Calculated properties

Q: What does HSE06 give for Al2Co3V (P4/mmm, no. 123) (+2.4% [001] uniaxial strain, lateral dimensions fixed)?
A: The N(E) within ~0.2 eV of EF is 0.353 states/eV per atom, the spin polarization P close to the Fermi level is 34.59 % and the largest atomic spin magnetic moment is 1.588 μ_B.

Q: What does vdW-DF2 give for RuIrGa2 (P4/mmm)?
A: The N(E) within ~0.2 eV of EF is 0.362 states/eV per atom.

Q: What does PBEsol give for BaRuPb2O6 (R-3) (on the lattice of CaRuPb2O6) (remark: doubtful)?
A: The lowest zone-center optical phonon frequency (negative if imaginary) is 80.02 cm^-1.

Q: What does SevenNet-0 (machine-learned potential) give for SnAuNi (I4/mmm, no. 139)?
A: The lowest zone-center optical phonon frequency (negative if imaginary) is 38.81 cm^-1.

Task: estimate the HSE06 result for Ni5Ir (Cmmm, no. 65) (-1.5% isotropic strain within the (010) plane) (remark: doubtful: the cell isn't fully relaxed).
Answer: total magnetic moment per atom 0.9 Bohr magnetons per atom

Task: estimate the r2SCAN result for AgCNSe (Pnnm, no. 58).
Answer: me* 0.52 m0

Task: estimate the optB86b-vdW result for AlGaNbTi (Pmmm, no. 47) (-2% isotropic strain within the (100) plane).
Answer: V/N 16 A^3/atom

Task: estimate the LDA result for InHf2Mg (Fm-3m, no. 225).
Answer: N(E) within ~0.2 eV of EF 0.880 states/eV per atom, average Fermi velocity 3.179 10⁵ m/s, C11 90.63 GPa, C12 111.5 GPa and C44 76.67 GPa

Q: What does PBEsol give for Sc2SbAsSe6 (Pm, no. 6)?
A: The ρ is 5.053 g cm⁻³, the avg. NN distance rNN is 2.645 Å, the a is 6.655 Å, the unit-cell edge length b is 3.839 Å, the c lattice constant is 10.01 Å and the angle β between the conventional lattice vectors a and c is 102.3 degrees.

Task: estimate the MS1 result for W2V2C3 (Imm2, no. 44) (remark: doubtful: it includes the strain energy of another functional's geometry).
Answer: formation energy -0.1 eV per atom

Q: What does r2SCAN give for Ni3PtO6 (R3, no. 146) (+2% isotropic strain within the (0001) plane)?
A: The V/N is 10 A^3/atom.

Task: estimate the PBEsol result for wurtzite-derived zinc silicon nitride (+0.5% isotropic strain within the (001) plane).
Answer: total energy per atom referenced to zero strain 0.729 meV/atom and average in-plane stress (σxx + σyy)/2 (tensile > 0) 2.259 GPa

Task: estimate the MACE-MPA-0 (machine-learned potential) result for TaLaBa2O6 (R-3, no. 148) (+2.4% [1-100] uniaxial strain, lateral dimensions fixed).
Answer: lowest zone-center optical phonon frequency (negative if imaginary) 43.95 cm^-1

Q: What does HSE06 give for Sr5Sb2OTe (P4/mmm, no. 123) (remark: without LO-TO splitting)?
A: The top zone-centre optical mode is 311 cm^-1.

Q: What does r2SCAN+D3(BJ) give for 3R-molybdenum(IV) sulfide (R3m, no. 160) (-1.5% [11-20] uniaxial strain)?
A: The lowest zone-center optical phonon frequency (negative if imaginary) is 289.6 cm^-1.

Task: estimate the MS-B86bl result for Al2ZnNiIr2Ti3 (Amm2, no. 38).
Answer: formation energy -0.7 eV per atom